With PBEsol ΔSCF on r2SCAN geometries, we obtain for a tantalum dopant on a tungsten site (Ta_{W}) in 2H-WSe2 (2H polytype, at the measured lattice, charge -1, atom: Se with 2 W at 2.53 Å and 1 Ta at 2.56 Å, 2.6 Å from the defect) (remark: such values missed their lab check, which had only other elements) a ΔBE(Se 3d) vs. defect-free bulk of -0.58 eV.